At the LC-ωPBE-D3(BJ)/SMD//B3LYP-D4 level, H₂SO₄-mediated Si–N bond cleavage in the SiF₃-NHSiH₃ cluster model of SiN_x in water (explicit solvation by 3 extra waters, 1 molar etchant in preassociated form, associative channel) (remark: this method missed its lab check; the change with temperature is unreliable; counts from a minimum that may not be reached; rough, as its top isn't a saddle; ωB97M-V's Si-N barriers are far below those from measured etch rates) shows a log10(k_Eyring/s⁻¹) per bond at 80 °C with 1 mol/L pre-associated etchant of 4.0.
According to ωB97M-V/C-PCM//B3LYP-D4, aqueous Si–Si bond cleavage in SiH₂(OH)-SiH₃ (a cluster model of silicon) by H2O with the assistance of H₃PO₄ (3 more waters included explicitly, 1 mol dm⁻³ etchant, proceeds directly with no adduct) (remark: this method missed its lab check; the change with temperature is unreliable) has a log10 of the Eyring rate constant per bond (s⁻¹) at 80 °C and 1 M etchant of -6.3 and a log10 of the Eyring rate constant per bond (s⁻¹) at 160 °C and 1 M etchant of -4.6.
At the PBE0-D3(BJ)/SMD//B3LYP-D4 level, the aqueous cleavage of the Si-Si bond of Si(OH)-Si at a corner of a ten-atom cage cut from silicon and capped with H, as on a (111) face (a cluster model of silicon) by water (helped by NH3) (3 more waters included explicitly, 1 mol dm⁻³ etchant, proceeds directly with no adduct) (remark: this method missed its lab check; the change with temperature is unreliable) shows a log10 of the Eyring rate constant per bond (s⁻¹) at 80 °C and 1 M etchant of 2.5.
At the LC-ωPBE-D3(BJ)/SMD//B3LYP-D4 level, the reaction of HF and H₃O⁺ in water with Si(SiH₃)(OH)₂-H that breaks its Si-H bond (a cluster representing silicon) (explicit solvation by 3 extra waters, 1 molar etchant in preassociated form, associative channel) (remark: this method missed its lab check; the change with temperature is unreliable) shows a log10(k_Eyring/s⁻¹) per bond at 80 °C with 1 mol/L pre-associated etchant of 0.6.
According to LC-ωPBE-D3(BJ)/SMD//B3LYP-D4, Al(OH)₂(H₂O)–PH₂ + H₃O⁺(aq) (Al–P acid hydrolysis, AlP cluster model) (3 more waters included explicitly, 1 mol dm⁻³ etchant, proceeds by hydrolysis) (remark: this method missed its lab check; the change with temperature is unreliable; the metal has fewer neighbors than in many solids, so may react far more easily than its film; the metal may hold too few waters; ωB97M-V's barriers on metals are below measured ones) has a log10 of the Eyring rate constant per bond (s⁻¹) at 80 °C and 1 M etchant of 7.6 and a log10 of the Eyring rate constant per bond (s⁻¹) at 160 °C and 1 M etchant of 6.6.
At the PBE0-D3(BJ)/SMD//B3LYP-D4 level, the aqueous cleavage of the Si-N bond of Si(SiH3)(NH2)2-NHSiH3 (a cluster model of silicon-rich nitride) by water (helped by H3PO4) (3 further explicit waters, etchant at 1 mol/L, associative path) (remark: this method missed its lab check; the change with temperature is unreliable; probably overstates the barrier, as another protonated group would leave first; another of the molecules may react from a side branch more easily; ωB97M-V's Si-N barriers are far below those from measured etch rates) shows a log10 of the Eyring rate constant per bond (s⁻¹) at 80 °C and 1 M etchant of 7.3.
According to ωB97M-V/C-PCM//B3LYP-D4, the reaction of aqueous HF with SiH(SiH₃)₂-H (a cluster model of silicon) that breaks the Si-H bond (with 4 extra explicit water molecules and 1 M etchant, via an associative route) (remark: this method missed its lab check; the change with temperature is unreliable) has a log10 of the Eyring rate constant per bond (s⁻¹) at 80 °C and 1 M etchant of -2.8.
According to PBE0-D3(BJ)/SMD//B3LYP-D4, the aqueous cleavage of the Ge-Ge bond of Ge(GeH3)3-GeH3 (a cluster model of germanium) by OH⁻ with N(CH3)4⁺ (3 further explicit waters, etchant at 1 mol/L, its parts already together, direct path with no adduct) (remark: this method missed its lab check; the change with temperature is unreliable; ωB97M-V's barriers for Ge and SiGe are far above those from measured etch rates) has a log10(k_Eyring/s⁻¹) per bond at 80 °C with 1 mol/L pre-associated etchant of -4.5.
At the LC-ωPBE-D3(BJ)/SMD//B3LYP-D4 level, the H₂PO₄⁻-induced splitting of the Si–N bond of the water-solvated silicon nitride cluster Si(OH)₃-NHSi(OH)₃ (with 3 extra explicit water molecules and 1 M etchant, via an associative route) (remark: this method missed its lab check; the change with temperature is unreliable; ωB97M-V's Si-N barriers are far below those from measured etch rates) shows a log10 of the Eyring rate constant per bond (s⁻¹) at 80 °C and 1 M etchant of 4.2 and a log10 of the Eyring rate constant per bond (s⁻¹) at 160 °C and 1 M etchant of 3.7.
According to ωB97M-V/C-PCM//B3LYP-D4, the aqueous cleavage of the Si-O bond of Si(OH)3-OAs(OH)2 (a cluster model of arsenic-doped oxide) by HF2⁻ with NH4⁺ (explicit solvation by 3 extra waters, 1 molar etchant in preassociated form, associative channel) (remark: this method missed its lab check; the change with temperature is unreliable) has a log10(k_Eyring/s⁻¹) per bond at 80 °C with 1 mol/L pre-associated etchant of 4.3.
At the PBE0-D3(BJ)/SMD//B3LYP-D4 level, the aqueous oxidation of the Si-Si bond of SiH(OH)-Si on an edge of a ten-atom cage cut from silicon and capped with H, as on a (100) face (a cluster model of silicon) by H2O2 with NH3 (3 further explicit waters, etchant at 1 mol/L, its parts already together, multistep oxidation) (remark: this method missed its lab check; the change with temperature is unreliable) shows a log10(k_Eyring/s⁻¹) per bond at 80 °C with 1 mol/L pre-associated etchant of 4.0.
According to PBE0-D3(BJ)/SMD//B3LYP-D4, the aqueous cleavage of the Ti-N bond of Ti(OH)3-NHTi(OH)3 (a cluster model of the oxidised surface of a nitride of Ti) by oxalic acid (3 added explicit waters, c(etchant) = 1 mol/L, via initial addition of the new group to the metal) (remark: this method missed its lab check; the change with temperature is unreliable; the metal has fewer neighbors than in many solids, so may react far more easily than its film; the metal may hold too few waters; ωB97M-V's barriers on metals are below measured ones; forms with a further bridge, which can be much lower, were left out) has a log10 of the Eyring rate constant per bond (s⁻¹) at 80 °C and 1 M etchant of 8.2.